DFT results

## Mo3Ru3AgAl (Pmm2)
PBEsol+DMFT results
largest persistent d-electron local moment in the paramagnet: 0.221 Bohr magnetons
largest instantaneous d-shell magnetic moment: 1.788 Bohr magnetons
mass enhancement factor: 1.206

## VTaMnGe (F-43m), on the lattice of VCrMnGe
PBEsol+DMFT results
largest persistent d-electron local moment in the paramagnet: 0.606 Bohr magnetons
largest instantaneous d-shell magnetic moment: 2.080 Bohr magnetons
mass enhancement factor: 1.337